First-principles data

| compound | system | method | remark | pseudocubic lattice parameter, shortest axis [Å] | intermediate pseudocubic lattice parameter [Å] | longest pseudocubic lattice parameter [Å] |
|---|---|---|---|---|---|---|
| antipolar Pbca phase of ZrO$_2$ with 6.25% Ti substitution on the cation sublattice | epitaxially strained to the (001) plane of the polar phase at +3% biaxial strain, in its own lowest-energy orientation, single Zr$_{30}$Ti$_2$O$_{64}$ SQS | PBEsol | not checked against measurements | 4.876 | 5.181 | 5.406 |